Computed values

Formula, System, Theory, Remark, Result
bare Ru(0001), "reaction C6H9* + H2O → hexyne + OH* at a full inhibitor layer of 3-hexyne (bound by hexyne → C6H9* + ½ H2; 3.2 per nm²), 1.57 nm² cell", RPBE//r²SCAN+rVV10, r2SCAN+rVV10 missed its lab check on layers' densities and losses; a higher saddle may lie on the way, activation barrier from the adsorbed state 0.99 eV; saddle-point energy relative to the isolated reactants 1.41 eV
amorphous Al2O3 with 7.2 OH per 100 Å² of surface, "reaction HexSH → C6H13S* + H* (by S-H scission; HexSH = hexanethiol), in-plane cell area 1.11 nm²", optB88-vdW//r²SCAN+rVV10, r2SCAN+rVV10 missed its lab check on barriers; crowded by its periodic images; one patch of a glass that a learned potential made; the slab has a lower form, activation barrier from the adsorbed state 0.84 eV
pristine TiO2-terminated (001) facet of SrTiO3 in its tetragonal phase, "etch step CH3Cl(g) → CH3 (on 1 O) + Cl (on 1 Ti) (CH3Cl breaking its C-Cl bond), 1.21 nm² slab cell", ωB97M-V//r²SCAN+rVV10, not checked against measurements, "activation energy from the adsorbed state 1.54 eV; ΔETS (relative to the separated reactants) 0.87 eV; reverse activation barrier, Ea,rev 2.39 eV"
"Si0.5Ge0.5(100)-(2×1), with one H on each dimer atom", "reaction Ge-H* + SiH3Me → Ge-SiH2Me* + H2 (SiH3Me = methylsilane), 1.22 nm² cell", rev-vdW-DF2//r²SCAN+rVV10, r2SCAN+rVV10 missed its lab check on barriers; one random arrangement of the alloy, activation barrier from the adsorbed state 1.74 eV; saddle-point energy relative to the isolated reactants 1.49 eV
amorphous HfO2 with 6.7 OH per 100 Å² of surface, "reaction Hthd → thd* + H* (by O-H scission; Hthd = 2,2,6,6-tetramethyl-3,5-heptanedione (enol)), in-plane cell area 2.39 nm²", HSE06-D3(BJ)//r²SCAN+rVV10, r2SCAN+rVV10 missed its lab check on barriers; a lower path may exist; an unconfirmed saddle; one patch of a glass that a learned potential made; other bonds change too, activation barrier from the adsorbed state 0.01 eV; saddle-point energy relative to the isolated reactants -1.76 eV
amorphous Ta2O5 with 4.7 OH per nm², "reaction O-H* + Mo(NtBu)2(NMe2)2 → O-Mo(NtBu)(NHtBu)(NMe2)2* (Mo(NtBu)2(NMe2)2 = bis(tert-butylimido)bis(dimethylamido)molybdenum), 1.27 nm² cell", optB88-vdW//r²SCAN+rVV10, "r2SCAN+rVV10 missed its lab check on barriers; a lower, reacted state exists; crowded by its periodic images; one patch of a glass that a learned potential made; the slab has a lower form", activation barrier from the adsorbed state 0.67 eV
H-terminated Si(111), "reaction GaCl3(g) + H* → GaCl2* + HCl(g) (exchange with a surface group; the two bonds swap partners) at a surface Si atom, in-plane supercell area 1.15 nm²", ωB97M-V//r²SCAN+rVV10, not checked against measurements, "activation energy from the adsorbed state 1.58 eV; energy of the transition state above the separated reactants 1.04 eV; Eb,rev referenced to the adsorbed products 1.11 eV; overall activation energy, largest rise from any state to a later one, with desorption included 1.58 eV"
amorphous SiO2 with 4.1×10¹⁴ OH/cm², "reaction O-H* + Si(OMe)4 → O-Si(OMe)3* + MeOH (first ligand exchange), in-plane supercell area 1.45 nm²", HSE06-D3(BJ)//r²SCAN+rVV10, r2SCAN+rVV10 missed its lab check on barriers; a higher saddle may lie on the way; one patch of a glass that a learned potential made, "activation energy from the adsorbed state 1.49 eV; energy of the transition state above the separated reactants 0.12 eV; Eb,rev referenced to the adsorbed products 1.00 eV"
TiN(100) (clean surface), "reaction Mo(cht)(CO)3 → C10H7MoO3* + H* (by C-H scission, on the surface's metal atoms; Mo(cht)(CO)3 = tricarbonyl(cycloheptatriene)molybdenum) at a full inhibitor layer of butanal (bound by butanal → C4H7O* + ½ H2; 5.6 per nm²), in-plane cell area 1.78 nm²", r²SCAN+rVV10, not checked against measurements; a higher saddle may lie on the way; its electronic state is in doubt, activation barrier from the adsorbed state 4.06 eV
amorphous TiO2 with 4.1 OH per 100 Å² of surface, "reaction Mo(MeCp)(CO)2(NO) → Mo(CO)2(NO)* + MeCp* (Mo(MeCp)(CO)2(NO) = dicarbonyl(methylcyclopentadienyl)(nitrosyl)molybdenum), in-plane cell area 1.46 nm²", r²SCAN+rVV10, this method missed its lab check on barriers; a lower path may exist; one patch of a glass that a learned potential made; the saddle may be that of another motion, activation barrier from the adsorbed state 1.86 eV; saddle-point energy relative to the isolated reactants 0.85 eV
"amorphous WO3 with an OH density of 4.1 nm⁻², as a model of native W oxide", "reaction O-H* + HfCpCl3 → O-HfCl3* + CpH (HfCpCl3 = trichloro(cyclopentadienyl)hafnium), in-plane cell area 1.46 nm²", optB88-vdW//r²SCAN+rVV10, r2SCAN+rVV10 missed its lab check on barriers; one patch of a glass that a learned potential made, activation barrier from the adsorbed state 0.92 eV; saddle-point energy relative to the isolated reactants -0.36 eV
amorphous SiO2 containing one OH for every six silicon atoms (simulated as Si36O75H6), "reaction Si-OH + H2O → Si-OH + H2O of one molecule with one Si-OH bond, at the bond with the most stable TS found", PBE0-D3(BJ) on r²SCAN+rVV10 geometries, "barely checked against measurements; the glass is a bond-switching model; probably about 0.2 eV too low, to judge by coupled cluster on molecules", activation energy Ea from the lowest-energy pre-reaction state at the bond 1.51 eV
"clean Si0.25Ge0.75(001)-(2×1) surface, pseudomorphically strained to Si (−3.0% strain)", "reaction PH3(g) → PH2* + H* (dissociative adsorption) at the two atoms of one dimer (bare Si and bare Si), in-plane supercell area 2.36 nm²", rev-vdW-DF2//r²SCAN+rVV10, r2SCAN+rVV10 missed its lab check on barriers; one random arrangement of the alloy, activation energy from the adsorbed state 0.71 eV; energy of the transition state above the separated reactants -0.30 eV; barrier for the reverse reaction 1.69 eV
otherwise H-covered Si(001)-2×1, "reaction Si2H6(g) → SiH3* + SiH3* (dissociative adsorption; SiH3 goes to the Si atom and SiH3 to the Ga atom) at the two atoms of one dimer (bare Si and bare Ga), 2.36 nm² cell", HSE06-D3(BJ)//r²SCAN+rVV10 with a CCSD(T) cluster correction, r2SCAN+rVV10 missed its lab check on barriers, activation energy from the adsorbed state 0.71 eV; energy of the transition state above the separated reactants 0.22 eV; energetic span of the reaction path (largest rise from any state to a later one) 0.71 eV
"hydroxylated wurtzite ZnO(0001), OH_br density = 5.6 nm⁻² (br = bridging)", "reaction O-H* + SnI4 → O-SnI3* + HI (first ligand exchange), in-plane supercell area 1.08 nm²", HSE06-D3(BJ)//r²SCAN+rVV10, r2SCAN+rVV10 missed its lab check on barriers; the polar slab has an unscreened field, "activation barrier relative to an intermediate 2.55 eV; energy of the transition state above the separated reactants -1.40 eV; ΔE‡_rev (referenced to an intermediate) 1.03 eV; overall activation energy, largest rise from any state to a later one, with desorption included 2.63 eV"
hydroxylated (110) face of rutile SnO2 with 4.7 terminal OH and 4.7 bridging OH per nm², "reaction O-H* + O-InMe2* → (O)2InMe* + CH4 (later ligand exchange; following O-H* + InMe3 → O-InMe2* + CH4; the grafted In is bonded to one O and one OH of the surface), in-plane supercell area 1.29 nm²", HSE06-D3(BJ)//r²SCAN+rVV10, r2SCAN+rVV10 missed its lab check on barriers; sensitive to the slab's thickness, "activation energy Ea 1.28 eV; Eb,rev referenced to the adsorbed products 1.70 eV"